According to HSE06, Y4CoPtPd (P2/m, no. 10) has a calculated band gap of 0.00 eV.
According to r²SCAN, SnBi2ZrO6 (R3) has a ΔH_f of -1.91 eV per atom.
According to rVV10, YHCl2 (P63/mmc, no. 194) (+1% strain along the [1-100] axis, no transverse cell relaxation) has a reciprocal of the direction-averaged inverse hole effective mass of 1.586 mₑ, a strain energy E_s of 0.667 meV per atom and a uniaxial stress (tension positive) of 1.073 GPa.
At the HSE06 level, Rh3Ni3Ru2Al8 (P4/mmm, no. 123) (biaxially strained by +1% in the (001) plane) shows an average volume per atom of 12.8 Å^3/atom.